Crystal & System & Method & Remark & Result \\
\hline
amorphous TiO2 with 4.1 OH per nm² & inhibitor layer of aniline (bound by aniline + OH* → C6H6N* + H2O), 1.46 nm² cell & HSE06-D3(BJ)//r2SCAN+rVV10 & r2SCAN+rVV10 missed its lab check on layers' densities and losses; one patch of a glass that a learned potential made & ΔE$_{rxn}$ per added molecule, 0 → 0.7 nm⁻² -0.20 eV; ΔE$_{rxn}$ per added molecule, 0.7 → 1.4 nm⁻² 0.14 eV; ΔE$_{rxn}$ per added molecule, 1.4 → 2 nm⁻² 0.18 eV \\
bare tungsten(110) & inhibitor layer of aniline (bound by aniline → C6H6N* + ½ H2), 1.48 nm² periodic slab model & optB88-vdW//r2SCAN+rVV10 & r2SCAN+rVV10 missed its lab check on layers' densities and losses; the full layer's count is a toss-up & ΔE$_{rxn}$ per added molecule, 1.3 → 2 nm⁻² -2.03 eV; ΔE$_{rxn}$ per added molecule, 2 → 2.7 nm⁻² -1.05 eV \\
bare Cu(111) & inhibitor layer of 1,3-dimethylimidazol-2-ylidene (bound by IMe → C5H7N2* + ½ H2), 1.48 nm² cell & RPBE//r2SCAN+rVV10 & r2SCAN+rVV10 missed its lab check on layers' densities and losses & ΔE$_{rxn}$ per added molecule, 0 → 0.7 nm⁻² 0.17 eV; ΔE$_{rxn}$ per added molecule, 0.7 → 1.3 nm⁻² 0.51 eV; ΔE$_{rxn}$ per added molecule, 1.3 → 2 nm⁻² 0.69 eV; ΔE$_{rxn}$ per added molecule, 2 → 2.7 nm⁻² 0.90 eV; ΔE$_{rxn}$ per added molecule, 2.7 → 3.4 nm⁻² 1.98 eV; ΔE$_{rxn}$ per added molecule, 3.4 → 4 nm⁻² 3.00 eV \\
amorphous MoO$_3$ with 4.1 OH/nm² (model of the native oxide on Mo) & inhibitor layer of trimethoxy(propyl)silane (bound by Si(nPr)(OMe)3 → SiC5H13O2* + CH3O*), 1.46 nm² periodic slab model & ωB97M-V//r2SCAN+rVV10 & r2SCAN+rVV10 missed its lab check on layers' densities and losses; one patch of a glass that a learned potential made; the reference surface relaxed to a lower form & ΔE$_{rxn}$ per added molecule, 0 → 0.7 nm⁻² -0.96 eV \\
bare Cu2O(111) & ordered monolayer of the alcohol C18H38O (R-OH → RO* + H*, R = octadecyl, H* on a surface anion) & r2SCAN+rVV10 on rev-vdW-DF2 geometries & not checked against measurements; a non-stoichiometric surface may be more stable; a small difference, which magnifies errors; at one density or more, not every molecule is bonded to the surface; at one density or more, protons moved, so the layer isn't quite the equation's product; at one density or more, includes a rearrangement of the surface & energy change per molecule added on taking the packing density from 3.23 to 4.84 per nm² (negative if energy is released) -2.5 eV \\
Si(100)-(2×1) surface with one NH$_2$ and one H per dimer and all NH$_2$ groups aligned on one side of the row & inhibitor layer of aniline (bound by aniline → C6H6N* + H*, opening a bond of the surface), 1.18 nm² periodic slab model & ωB97M-V//r2SCAN+rVV10 & r2SCAN+rVV10 missed its lab check on layers' densities and losses; this layer may not form & ΔE$_{rxn}$ per added molecule, 0 → 0.8 nm⁻² -0.87 eV; ΔE$_{rxn}$ per added molecule, 0.8 → 1.7 nm⁻² -1.15 eV; ΔE$_{rxn}$ per added molecule, 1.7 → 2.5 nm⁻² -0.72 eV; ΔE$_{rxn}$ per added molecule, 2.5 → 3.4 nm⁻² -0.17 eV \\
hydroxylated α-Al$_2$O$_3$(0001) (15.3 bridging OH/nm²) & ordered monolayer of the silanetriol C4H12O3Si (O-H* + R-Si(OH)3 → O-Si(OH)2R* + H2O, R = butyl) & r2SCAN+rVV10 on rev-vdW-DF2 geometries & not checked against measurements; the silanes aren't cross-linked; a small difference, which magnifies errors & energy change per molecule added on taking the packing density from 3.41 to 5.11 per nm² (negative if energy is released) 0.6 eV \\
(110) face of bare molybdenum & ordered monolayer of the thiol C12H23F3S (R-SH → RS* + ½ H2, R = 12,12,12-trifluorododecyl) & optB88-vdW on rev-vdW-DF2 geometries & not checked against measurements; a small difference, which magnifies errors & energy change per molecule added on taking the packing density from 3.58 to 4.09 per nm² (negative if energy is released) -3.9 eV; energy change per molecule added on taking the packing density from 4.09 to 4.77 per nm² (negative if energy is released) -3.3 eV \\
bare TiN(100) & inhibitor layer of pyrrole (bound by pyrrole → C4H4N* + ½ H2), 1.78 nm² cell & optB88-vdW//r2SCAN+rVV10 & r2SCAN+rVV10 missed its lab check on layers' densities and losses & ΔE$_{rxn}$ per added molecule, 0 → 0.6 nm⁻² -1.18 eV; ΔE$_{rxn}$ per added molecule, 0.6 → 1.1 nm⁻² -1.25 eV; ΔE$_{rxn}$ per added molecule, 1.1 → 1.7 nm⁻² -1.17 eV; ΔE$_{rxn}$ per added molecule, 1.7 → 2.2 nm⁻² -1.23 eV; ΔE$_{rxn}$ per added molecule, 2.2 → 3.4 nm⁻² -1.09 eV; ΔE$_{rxn}$ per added molecule, 3.4 → 3.9 nm⁻² -0.72 eV \\
methylated amorphous SiO2 (a model of SiOCH), with 2.8 Si-CH3 and 1.4 OH per nm² & inhibitor layer of tris(dimethylamino)(methyl)silane (bound by SiMe(NMe2)3 + H* → SiC5H15N2* + C2H7N), 1.45 nm² cell & r2SCAN+rVV10 & this method missed its lab check on layers' densities and losses; another form might fill its gaps; one patch of a glass that a learned potential made; the slab may have a lower form & ΔE$_{rxn}$ per added molecule, 0 → 0.7 nm⁻² -1.19 eV; ΔE$_{rxn}$ per added molecule, 0.7 → 1.4 nm⁻² 0.22 eV \\
bare Ru(0001) & ordered monolayer of the thiol C11H24OS (R-SH → RS* + ½ H2, R = 11-hydroxyundecyl) & r2SCAN+rVV10 on rev-vdW-DF2 geometries & not checked against measurements; a small difference, which magnifies errors & energy change per molecule added on taking the packing density from 3.97 to 4.54 per nm² (negative if energy is released) -3.2 eV; energy change per molecule added on taking the packing density from 4.54 to 5.29 per nm² (negative if energy is released) -2.5 eV \\
(111) face of bare iridium & ordered monolayer of the carboxylic acid C19H38O2 (R-COOH → RCOO* + ½ H2, R = octadecyl) & optB88-vdW on rev-vdW-DF2 geometries & not checked against measurements; a thicker slab probably binds a little more strongly; a small difference, which magnifies errors & energy change per molecule added on taking the packing density from 3.93 to 4.49 per nm² (negative if energy is released) -3.5 eV; energy change per molecule added on taking the packing density from 4.49 to 5.24 per nm² (negative if energy is released) -1.4 eV \\